third transition state in the aqueous cleavage of the Si-O bond of Si(OSiH3)2(NH2)-OSiH3 (a cluster model of silicon oxynitride) by HF2⁻, 3 further explicit waters, etchant at 1 mol/L, associative path; at this point: Si-O breaks
functional: ωB97M-V/SMD//B3LYP-D4
Si-O Wiberg bond order (bond to the leaving group): 0.07
intrinsic atomic orbital charge on the central Si: 1.93 e
intrinsic atomic orbital charge on the leaving O: -1.04 e

gaseous HfCp2F, name: bis(cyclopentadienyl)fluorohafnium
functional: binary-encounter-Bethe (BEB) theory on Hartree-Fock orbitals with an ωB97M-V threshold
remark: not checked against measurements; Hartree-Fock's electronic state may differ from DFT's
total electron-impact ionization cross section at 8 eV: 0.566 Å²
total electron-impact ionization cross section at 10 eV: 1.42 Å²
total electron-impact ionization cross section at 12 eV: 3.08 Å²
total electron-impact ionization cross section at 15 eV: 5.31 Å²
total electron-impact ionization cross section at 20 eV: 10.4 Å²
total electron-impact ionization cross section at 30 eV: 18.2 Å²